vdW-DF2 predicts that AgRu5Sc6(001) surface [Immm] (6.7 Å slab) (remark: doubtful: it includes the strain energy of another functional's geometry) has a surface energy σ of 1.65 J/m2.
vdW-DF2 predicts that tin substituting for titanium (SnTi) in TiScMgS4 [Imma] (sublattice concentration 1/4) has a density of states within about 0.4 eV of the Fermi energy of 0.345 states/eV per atom, a spin polarisation near the Fermi level of 60.56 %, a total spin moment per cell of 2.32 Bohr magnetons and a highest spin moment of any atom of 0.879 Bohr magnetons.
r2SCAN gives Nb2ScB6 [P6/mmm] an a of 5.372 Å, a lattice constant c of 3.369 Å, a mass per unit volume of 5.830 g cm⁻³, a mean NN distance of 2.011 Å and a min. internuclear distance of 1.787 Å.
PBEsol gives the (001) surface of VW2 [I4/mmm] (4.6 Å film) a surface energy σ of 4.37 J/m2.
r2SCAN gives Ga substituting for Zn in Cu2ZnSiSe4 [Pmn21] (1 in 4) an a of 7.876 Å, a b-axis lattice constant of 6.738 Å, a lattice constant c of 6.448 Å, an average of the 4 shortest interatomic distances from the doping site of 2.581 Å and a ΔV/V (per-atom volumes) of 1.220 %.
optB88-vdW predicts that the (010) surface of CsSnFBr2 [P21/m] (8.7 Å film) (remark: doubtful: it includes the strain energy of another functional's geometry) has a surface energy σ of 0.36 J/m2.
MACE-MPA-0 (machine-learned potential) gives Ba5TaNb3O15 [P3m1] an enthalpy of formation of -3.05 eV atom⁻¹.
PBEsol gives a (010) film of PdNi2P (about 8 Å thick (on the ordered crystal's own axes)) a density of states within about 0.2 eV of the Fermi energy of 0.634 states/eV per atom.
PET-MAD-S 1.6 (machine-learned potential) gives AlAgY [P-62m] an elastic constant C44 of 52.09 GPa, a ν_VRH of 0.275, an aggregate compressional wave velocity VP of 4.697 km s⁻¹, an isotropic aggregate VS of 2.618 km s⁻¹ and a Debye characteristic temperature from elastic data of 312.6 K.
r²SCAN+rVV10 gives V substituting for Sb (3-fold site) in stibnite Sb2S3 [Pnma] (1 in 16) an a of 11.57 Å, a b-axis lattice constant of 3.853 Å, a lattice constant c of 10.79 Å, an average of the 3 shortest interatomic distances from the doping site of 2.472 Å and a ΔV/V (per-atom volumes) of -2.542 %.
LDA gives Sc2SiSe(001) surface [Cmcm] (7.4 Å slab) a work function of 3.73 eV.
Stillinger-Weber (force field) predicts that Zn3Cd3S4Se2 [C2] has a V/N of 23.2 A^3/atom.
r2SCAN predicts that BiCuSF2 [Cmcm] has an electron band mass of 0.42 mₑ.
HSEsol gives RhCa2 [Fm-3m] a density of states within about 0.2 eV of the Fermi energy of 0.635 states/eV per atom and an average vF of 5.001 10⁵ m/s.
vdW-DF3-opt1 predicts that PtSrH4(001) surface [Immm] (10.5 Å slab) has an EA of 4.30 eV.
SevenNet-l3i5 (machine-learned potential) gives ReB2-type RuB2(10-10) surface (10.0 Å slab) a surface energy σ of 1.89 J/m2.
HSE06 predicts that S substituting for N (site 6 of 6) in HfTa3N6 [P21/m] (1 in 24) has a density of states within about 0.4 eV of the Fermi energy of 0.176 states/eV per atom.
LDA gives PtU2C2 [I4/mmm] a V/N of 14.7 A^3/atom.
PBEsol predicts that a neutral C vacancy (site 4 of 5) in NbSi4C5 [R3m] (40-atom cell) (remark: doubtful: the average over energy may be far from the value at the Fermi level itself, and can even change the other way) has a density of states within about 0.4 eV of the Fermi energy of 0.244 states/eV per atom.
HSE06 gives CoAuS2(11-20) surface [P63/mmc] (8.3 Å slab) an EA of 5.06 eV.
optPBE-vdW gives a neutral vacant copper site (VCu) (11-fold site) in Zn2Cu7 [P-62m] (27-atom supercell) a density of states within about 0.4 eV of the Fermi energy of 0.294 states/eV per atom.
vdW-DF-C09 gives Ga7PAs2Sb4 [Imm2] a calculated HOMO-LUMO gap of 0.048 eV.
HSE06 predicts that molybdenum substituting for titanium (MoTi) in NbTiSi [P31m] (sublattice concentration 1/9) has a density of states within about 0.4 eV of the Fermi energy of 0.506 states/eV per atom.
BEEF-vdW predicts that Co3RhMn4(100) surface [I4/mmm] (6.1 Å slab) has a net spin moment of 2.44 μ_B/atom.